* ordered Hf0.5Zr0.5O2 (Pc), vacancy–vacancy defect pair (V_{O}–V_{Zr}), polar orthorhombic, layer-by-layer Hf/Zr ordering on (001), defect charge -1, total spin 1/2, O site (nearest neighbors: 1 Hf + 2 Zr, avg. 2.11 Å), defect point group ≈ C1: r2SCAN on HSE06 geometries (remark: this charge is never the stable one) total spin population on the Hf atoms -0.02 electrons, total spin population on the O atoms 1.03 electrons, total spin population on the Zr atoms -0.01 electrons
* InGaZnO4 in the amorphous state, H atom (neighbours Zn at 1.64 Å (which has 3 O), Ga at 1.68 Å (4 O); nearest O at 2.38 and 2.57 Å) at interstitial H (charge -1; as H on metal; nearest metals Zn at 1.7 Å, Ga at 1.7 Å, Ga at 3.1 Å, In at 3.4 Å and In at 3.4 Å): LAK on r2SCAN geometries (remark: such values missed their lab check, which had only other elements; a learned potential made the glass; usually not the lowest form at this charge; includes a lasting rearrangement of the glass) C_Q(²H) 0.081 MHz, η (EFG) 0.31
* β-trisilicon tetranitride, P–H defect pair (P_{Si}–H_{i}), charge -1, spin 1/2, about C1 symmetry, nucleus: Si with 4 N at 1.74 to 1.75 Å, 3.0 Å from the atom with the most spin: DD-PBE0 on HSE06 geometries (remark: this charge is never the stable one) spin-up minus spin-down electron count in the atom's Voronoi cell 0.008 electrons
* tungsten (110) surface with an ordered (2×1) oxygen adlayer in three-fold hollows at half-monolayer coverage, reaction BuSH → SBu* + H* (by S-H scission, on the surface's metal atoms; BuSH = butanethiol), 1.13 nm² periodic slab model: RPBE//r2SCAN+rVV10 (remark: r2SCAN+rVV10 missed its lab check on barriers) activation energy from the adsorbed state 0.41 eV, apparent activation energy relative to the separated reactants 0.44 eV
* the gas-phase dissociative ionization e⁻ + BH2(OH) → BH(OH) + H⁺ + 2 e⁻: B2GP-PLYP-D3(BJ)//ωB97X-D3(BJ) (remark: not checked against measurements) thermodynamic energy threshold E_thr at 0 K 17.93 eV
* gaseous GaCl3(SMe2), name: trichloro(dimethyl sulfide)gallium: ωB97M-V//ωB97X-D3(BJ) E⁺(R_cation) − E⁺(R_neutral) for a cation made of weakly interacting fragments -1.16 eV
* the reaction AlH(CH3)2I* + TaI4* → Al(CH3)2I* + TaHI4* on Al-terminated Al3Ta(110): r2SCAN+rVV10//rev-vdW-DF2 (remark: the same calculation in rev-vdW-DF2 missed its lab check; close to its periodic image, so may depend on the cell's size; only an estimate, as no saddle converged; further bonds break past the saddle) activation energy relative to the separately adsorbed reactants 1.37 eV
* Li + F system (two neutral atoms in free space), lowest-energy state found, with respect to the isolated atoms: scalar-relativistic PBE0 (remark: not checked against measurements) E_int at R = 0.25 Å 433.2 eV, E_int at R = 0.3 Å 285.2 eV, E_int at R = 0.35 Å 196.1 eV, E_int at R = 0.4 Å 140.6 eV, E_int at R = 0.45 Å 105.0 eV, E_int at R = 0.5 Å 81.57 eV
* SiHI3 adsorbate on TaSi2(10-12), Si-terminated: rev-vdW-DF2 (remark: this method missed its lab check on binding energies) adsorption Gibbs free energy ΔG_ads(T, p) at T = 200 °C and p = 10 Pa, harmonic approximation 0.64 eV, adsorption Gibbs free energy ΔG_ads(T, p) at T = 300 °C and p = 10 Pa, harmonic approximation 0.90 eV, adsorption Gibbs free energy ΔG_ads(T, p) at T = 400 °C and p = 10 Pa, harmonic approximation 1.17 eV
* gaseous AlMe2(iPr), name: isopropyldimethylaluminium: ωB97M-V without VV10//ωB97X-D3(BJ) (remark: not checked against measurements) static isotropic electronic polarizability α_iso 13.5 Å³
* reaction Al(N(CH3)2)2(MeCp)* → Al(N(CH3)2)(MeCp)* + N(CH3)2* on Al/Sc-terminated Al3Sc(111): rev-vdW-DF2 (remark: this method missed its lab check) forward activation barrier from the adsorbed reactant 0.58 eV, saddle-point energy with respect to the gaseous reactant -1.61 eV
* gaseous PH2F⁺, doublet, cation of: fluorophosphine: ωB97X-D3(BJ) P Hirshfeld charge 0.74 e, Hirshfeld partial charge on each hydrogen atom 0.12 e, F Hirshfeld charge 0.01 e, Hirshfeld spin population ρ_spin(P) 0.78, spin population (Hirshfeld) of each hydrogen atom 0.06, Hirshfeld spin population ρ_spin(F) 0.11
* clean NiAl(110) surface, Cl atom (bonded to Al and 2 Ni of the surface) of reacted SiMeCl3 (split into CH3Cl2Si (on Ni) and Cl (on Al and Ni)), adsorbed at a surface density of 1.08 × 10¹⁴ per cm²: r2SCAN+rVV10 (remark: other products may be lower) adsorbate–surface Cl–Al bond length 2.32 Å, d_min(Cl_ads–Ni_surf) 2.42 Å, maximum Cl–Ni bond distance to the substrate 2.53 Å, Δz above the uppermost heavy atom of the adsorbate-free surface 1.7 Å
* Al0.67Sc0.33N (wurtzite), Zn content 4.17% and Ti content 4.17% of cation sites, no applied stress, one SQS realization with cell contents Al28Sc16Ti2Zn2N48: PBEsol (remark: the same calculation in HSE06 missed its lab check) calculated bandgap energy (counting any defect levels) 2.4 eV
* heterostructure of SiO2 on 4H-SiC with (11-20) substrate orientation, O atom (bonded to 1 C at 1.47 Å and 1 Si at 1.65 Å with an angle of 117°; 0.6 Å into the amorphous SiO2 from the interface) in a stack: r2SCAN ΔSCF on HSE06 geometries (remark: atoms' shifts narrowly missed their lab check; one small model of the interface) ΔE_B(O 1s) referenced to the average line position inside the a-SiO2 layer -0.83 eV
* gaseous SiS2, name: silicon disulfide: CCSD(T)//ωB97X-D3(BJ) vertical IP 10.33 eV, adiabatic ionization energy 10.25 eV
* C49 hafnium digermanide, structure optimized with r2SCAN, axes chosen so that b > a > c: HSE06 mean Fermi velocity v_F 7.51 ×10⁵ m/s
* silicon nitride wet-etch step in which water, aided by NH3, cleaves the Si-N bond of the model cluster SiF3-N(SiH3)2 in aqueous solution, 3 extra explicit H2O, [etchant] = 1 M, associative pathway: ωB97M-V/SMD//B3LYP-D4 (remark: this method missed its lab check) Gibbs free energy of the reactant complex relative to the separated reactants at 25 °C 32.6 kJ mol⁻¹, Gibbs free energy at 25 °C of adduct intermediate Int1 referenced to the infinitely separated reactants 6.4 kJ mol⁻¹, ΔG of the second intermediate vs. separated reactants (adduct, 25 °C) -41.4 kJ mol⁻¹, free energy of the third activated complex (H transfer) relative to the sum of the individual reactant free energies at 25 °C 16.6 kJ mol⁻¹, ΔG(INT3, adduct) vs. separated reactants at 25 °C 6.0 kJ mol⁻¹, ΔG(separated reactants → TS4) at 25 °C (H transfer with Si–N bond breaking) 7.2 kJ mol⁻¹
* In-Ga-O in the amorphous phase (In:Ga at. ratio 3:1), O atom (bonded to 4 In; 3.75 Å from the defect) at interstitial H (charge -1; as H on metal; nearest metals In at 1.8 Å, In at 1.9 Å, Ga at 2.8 Å, Ga at 3.0 Å and Ga at 3.7 Å): LAK on r2SCAN geometries (remark: such values missed their lab check; a learned potential made the glass; usually not the lowest form at this charge) ¹⁷O C_Q 1.58 MHz
* RuSi (Pm-3m), free-standing 0.82 nm thick (110) film, 4 atomic layers, 300 K, current along [001]: r2SCAN (remark: not checked against measurements) ballistic-limit G/W 8.66 G₀/nm, Sharvin conductance per unit area 0.814 ×10¹⁵ S/m², per-area ballistic conductance ratio (G/A)/(G/A)_bulk 1.88, CRTA conductivity divided by the bulk value at identical τ 1.17
* addition of neutral C2H2O4 to [VO(OH)3] yielding [VO(C2O4)(OH)(H2O)2] in aqueous medium, ligand, in any protonation state: oxalate: r2SCAN-D4/SMD//B3LYP-D4 with 12 explicit outer waters (remark: not checked against measurements, and ωB97M-V/SMD's mean absolute error on binding constants is 1.8 log units) log10 equilibrium constant (25 °C) 4.1
* amorphous SiO2 with 4.1 OH per nm², reaction O-[C4H12NSi]* + AlMe3 → O-AlMe2* + [C4H12NSi]Me (AlMe3 = trimethylaluminium) at a full inhibitor layer of bis(dimethylamino)dimethylsilane (bound by SiMe2(NMe2)2 + H* → SiC4H12N* + C2H7N; 2.1 per nm²), less one molecule per cell,, 1.45 nm² cell: ωB97M-V//r2SCAN+rVV10 (remark: not checked against measurements; one patch of a glass that a learned potential made; the reference layer relaxed to a lower form; the slab has a lower form) apparent activation energy relative to the separated reactants 0.89 eV, activation energy from the adsorbed state 2.06 eV, reaction energy from the separated reactants to the adsorbed products -0.83 eV, reaction energy from the separated reactants to the separated products 0.15 eV
* rutile tin(IV) oxide, substitutional Ag impurity at the Sn site (Ag_{Sn}): HSE06 (remark: less sure for a partly filled d or f shell; a charge may not be stable; the host's gap may be too narrow) (2-/1-) double acceptor level above the valence band 2.79 eV, (2-/1-) double acceptor level below the conduction band 0.07 eV
* wurtzite Al0.67Sc0.33N alloyed with B at 2.08% of the cation sites, no applied stress, one SQS realization with cell contents Al31Sc16BN48: r2SCAN+rVV10 mean atomic charge of Al from Bader analysis 2.49 e, mean atomic charge of Sc from Bader analysis 1.88 e, mean atomic charge of B from Bader analysis 2.24 e, mean atomic charge of N from Bader analysis -2.28 e